Calculated properties

With HSE06 on r2SCAN geometries, we obtain for a Ga atom (bonded to 4 O; 2.79 Å from the defect) at interstitial H (charge -1; as H on metal; nearest metals Ga at 1.6 Å, Ga at 2.4 Å, Ga at 2.7 Å, Ga at 2.8 Å and Zn at 3.4 Å) in a-InGaZnO (In:Ga:Zn = 1:2:1) (remark: such values missed their lab check; a learned potential made the glass; usually not the lowest form at this charge) a ⁷¹Ga C_Q of 25.2 MHz.
With r²SCAN, we obtain for Ca/Nb co-substituted Pca2₁ ZrO2 (Ca on 3.12% of cation sites, Nb on 6.25% of cation sites) (cell and ions relaxed to zero stress, single Zr29Nb2CaO64 SQS cell) (remark: not checked against measurements) an average high-frequency dielectric constant ε∞ of 5.09.
Calculations on an O vacancy in a stack of amorphous Al2O3 between Pt(111) electrodes (9.0 Å from the electrode's outer plane at interface 2, in the amorphous Al2O3, at a site bonded to 3 Al, 9.9×10¹³ per cm²) with HSE (remark: one site in one model; the charge is unsure; run without spin) yield a defect charge state in electronic equilibrium with the electrode of 2 e.
Calculations on a C atom (in C2H3O2; bonded to 3 H and C) of reacted acetic acid (split into C2H3O2 (on Hf) and H (on N)) on aminated m-HfO2(001) (3.8 μ-NH2 nm⁻², 3.8 μ-OH nm⁻²) (adsorption density 0.95 nm⁻²) with PBEsol ΔSCF on r2SCAN+rVV10 geometries (remark: not checked against measurements; the surface is metastable, as it has a lower form; other products may be lower) yield a C 1s BE shift (reference: C attached to C and 3 H in AcOH vapor) of -1.95 eV.
Calculations on the gas-phase dissociative electron attachment e⁻ + V(OH)2 → V(OH)⁻ + OH with PBE0-D3(BJ)//ωB97X-D3(BJ) (remark: not checked against measurements) yield a 0 K thermochemical threshold energy of 4.43 eV.
With r²SCAN, we obtain for an O atom (bonded to 3 In; to 4 In without the defect; 3.70 Å from the defect) at an O vacancy (charge 0; the missing O was bonded to 1 In and 2 Ga; nearest metals In at 1.7 Å, Ga at 1.8 Å, Ga at 2.5 Å, Ga at 3.3 Å and In at 3.4 Å) in amorphous InGaO_x (In/Ga = 2/1) (remark: not checked against measurements; a learned potential made the glass; includes a lasting rearrangement of the glass; with the core hole its sign may differ) an initial-state oxygen 1s core-electron binding energy minus its mean value in the film without defects of -0.48 eV and a defect-induced initial-state shift in the O 1s binding energy of the same atom of -0.27 eV.
With PBE0-D3(BJ)/SMD//B3LYP-D4, we obtain for the aqueous cleavage of the Si-Si bond of SiF-Si at a corner of a ten-atom cage cut from silicon and capped with H, as on a (111) face (a cluster model of silicon) by HF (3 further explicit waters, etchant at 1 mol/L, associative path) (remark: this method missed its lab check; no saddle was found, so a constrained structure stands in for it) a G_rel of the second TS (Si–Si bond rupture, 25 °C, zero at the isolated reactants) of 102.9 kJ/mol.
With r2SCAN+rVV10//rev-vdW-DF2, we obtain for the reaction Cu(hfac)(vtms)(g) + 3 Al(CH3)3(g) → CuAl2(s) + Al(hfac)(CH3)2(g) + vtms(g) + 7/8 CH3CCH(g) + 35/8 CH4(g) (hfac: hexafluoroacetylacetonate, vtms: vinyltrimethylsilane, SiC5H12) (remark: this method missed its lab check, putting depositions too far uphill) an electronic energy of reaction of -2.96 eV, a reaction free energy at 200 °C with each gas at 1 bar of -4.34 eV, a reaction free energy at 300 °C with each gas at 1 bar of -4.62 eV and a reaction free energy at 400 °C with each gas at 1 bar of -4.90 eV.
With harmonic transition-state theory on rev-vdW-DF2, we obtain for the reaction Rh(C2H4)2(Cp)* + H* → Rh(C2H4)2* + CpH* on Si-terminated MnP-type RhSi(011) (axes b < a < c) (remark: this method missed its lab check on barriers; DFT didn't follow the whole path) a log10 of the forward rate coefficient in s⁻¹ per surface site at 200 °C, for unit coverages of the reactants of 5.3, a log10 of the forward rate coefficient in s⁻¹ per surface site at 300 °C, for unit coverages of the reactants of 6.8, a log10 of the forward rate coefficient in s⁻¹ per surface site at 400 °C, for unit coverages of the reactants of 7.9 and a log10 of the backward rate constant in site⁻¹ s⁻¹ at 300 °C and unit coverages of -10.4.
With r²SCAN, we obtain for the O_i–H_i center in 4H-SiC (4H polytype, charge +1, Cs symmetry, atom: the defect's O, with 1 C and 2 Si as neighbours) a single-atom spring constant k_max along the stiffest direction with all other atoms clamped of 45.5 eV/Å², a second-largest eigenvalue of the single-atom Hessian (all other atoms frozen) of 26.8 eV/Å² and an on-site IFC (softest axis, other atoms fixed) of 5.85 eV/Å².
Calculations on an O atom (bonded to 3 In; 3.44 Å from the defect) at an O vacancy holding two H (charge +2; as one H on metal and a hydroxyl; the missing O was bonded to 2 In and 1 Ga; nearest metals In at 2.1 Å, In at 2.4 Å, Ga at 2.4 Å, Ga at 3.2 Å and Zn at 3.5 Å) in a-InGaZnO (In:Ga:Zn = 3:1:2) with LAK on r2SCAN geometries (remark: such values missed their lab check; a learned potential made the glass) yield an oxygen-17 quadrupolar coupling C_Q of 4.42 MHz.
With HSE, we obtain for near-interface N_O in an a-Al2O3/a-InGaZnO4 stack (2.5 Å into the a-InGaZnO4 from interface 1) (remark: one site in one model; shallow levels aren't counted; a nearby site is lower; a lower state of another sort isn't counted; includes a wider rearrangement of the stack; its depth differs with its charge) a lowest-formation-energy charge state with the Fermi level at the valence band edge of amorphous InGaZnO4 of 3 e and a thermodynamically stable charge state for EF at the a-InGaZnO4 CBM of -1 e.
Calculations on the gas-phase dissociative ionization e⁻ + PH2(NMe2) → PH2⁺ + NMe2 + 2 e⁻ with B2GP-PLYP-D3(BJ)//ωB97X-D3(BJ) (remark: not checked against measurements) yield a 0 K thermochemical threshold energy of 12.55 eV.
Calculations on the etch reaction ScF3(s) + 3 CH3OH(g) → Sc(OCH3)3(g) + 3 HF(g) of ScF3 in its bulk form (Pm-3m) with r2SCAN+rVV10 yield an overall reaction energy, normalised to the number of atoms removed of 5.38 eV.
Calculations on the reaction SiF2I* → SiF2* + I* on Ru/Si-terminated CsCl-type RuSi(110) with rev-vdW-DF2 (remark: this method missed its lab check) yield a forward barrier Ea,fwd, referenced to the adsorbed reactant of 0.23 eV.
Calculations on the reaction MoOCl4 → MoCl4* + O* at a full inhibitor layer of butanethiol (bound by BuSH → C4H9S* + ½ H2; 5.9 per nm²) on clean Mo(110) surface (supercell area 1.54 nm², p_gas = 10 Pa) with transition-state theory on rev-vdW-DF2//r2SCAN+rVV10 (remark: not checked against measurements; each molecule is taken to wait as the bound ion; from a constrained structure, not a true saddle; the adsorbed precursor is ionized, so this holds only at about one per cell; the inhibitors move aside, over an unknown barrier; the top may be a constrained point on the way into the layer; with estimated vibrations) yield an Arrhenius activation energy for reaction from the adsorbed state (400 °C) of 1.45 eV, a base-10 logarithm of the unimolecular rate constant from the adsorbed state in s⁻¹ at 400 °C of 1.3 and a log10 of forward reaction events per site per second at 400 °C, disregarding the reverse reaction of 0.0.
Calculations on a Pt_Si center in beta-Si3N4 (most stable geometry for each charge state) with r²SCAN (remark: not checked against measurements) yield a relaxation volume for q = +1, EF at the VBM of 6.5 Å^3 and an Ω_rel for q = +1 with EF at the conduction-band minimum of 8.8 Å^3.
Calculations on antipolar orthorhombic (Pbca) HfO2 with La on 3.12% of the cation sites and Ta on 3.12% of the cation sites (stress-free, one quasi-random Hf30LaTaO64 cell) with r2SCAN+rVV10 yield a cell volume normalised by the number of cation sites of 33.17 Å^3.
With PBEsol + Boltzmann transport with a constant mean free path, we obtain for Bi2Pd2Sr (P4/nmm, no. 129) (crystal structure from r2SCAN) (remark: the same calculation in r2SCAN missed its lab check; without dispersion, so weakly bound layers or chains may lie too far apart; a component's sign depends on the scattering that is assumed; so anisotropic that a polycrystal's value can lie far from the mean) an ordinary Hall effect (OHE) coefficient in a weak a-axis magnetic field at 295 K (negative for electrons) of 3.67 ×10⁻¹⁰ m³/C, a RH (ordinary, B → 0, B ∥ c, T = 295 K, negative if electron-like) of 1.57 ×10⁻¹⁰ m³/C and an ordinary Hall coefficient R0 in the weak-field limit at 295 K, averaged over directions (negative for electron-like carriers) of 2.98 ×10⁻¹⁰ m³/C.
Calculations on amorphous Ta50N32O18 with one Ta atom replaced by Ir (avg. over sites) with r²SCAN (remark: a learned potential made the glass) yield a net Bader charge of Ir of -0.41 e, a Bader region volume of the Ir atom of 18.0 Å^3, a magnetic moment on Ir of 0.0 μB and a distance from Ir to its nearest neighbor of 2.04 Å.
Calculations on Cl(ads) as an atomic adsorbate on Si-terminated NbSi2(10-12) with rev-vdW-DF2 yield a change in zero-point vibrational energy (ZPVE) upon adsorption of 0.03 eV, a net atoms-in-molecules (AIM) charge of the adsorbate of -0.70 e, a work function change upon adsorption at one adsorbate per 1.53 nm² of -0.07 eV and a maximum harmonic vibrational wavenumber of the adsorbate of 266 cm^-1.
Calculations on the Cr_i–C_Si center in diamond cubic Si (charge 0, Cs symmetry, local vibrational mode: the highest of 2 found about its light atoms) with r²SCAN (remark: further local modes may be missing) yield a fraction of the mode's kinetic energy localized on the defect's C atom of 0.86, a kinetic energy fraction of the mode localized on a Si neighbor at 1.92 Å from the defect C of 0.09 and a displacement angle θ relative to ⟨111⟩ (defect C) of 8 °.
Calculations on the reaction of HF with InCl2(H2O)–SbH2 (model compound for InSb) that cleaves the In–Sb linkage in aqueous solution (1 M etchant, 3 more waters treated explicitly, bond from the metal to the incoming group forms first) with r2SCAN-D4/SMD//B3LYP-D4 (remark: this method missed its lab check; the vibrations don't confirm a saddle; includes the metal's uptake of water; the metal may hold too few waters) yield a G(TS3, In-Sb breaking) − ΣG(isolated reactants) at 25 °C of 52.5 kJ/mol.
With ωB97M-V//ωB97X-D3(BJ), we obtain for the SiO + O channel of gas-phase SiO2 dissociation (remark: not checked against measurements) a D_0 of 4.24 eV.